1. monoclinic AgPO2 (Pm): RPA@r2SCAN enthalpy of formation -1.1 eV atom⁻¹
2. monoclinic AgAuGeO2 (C2/c): DFT (PBEsol) (remark: doubtful) electron effective mass 0.55 m_e
3. monoclinic KTiO3 (C2/m): LAK calculated band gap 2.3 eV
4. tetragonal TaFe2Pt (P4/mmm): PBEsol+DMFT calculated band gap 0.0 eV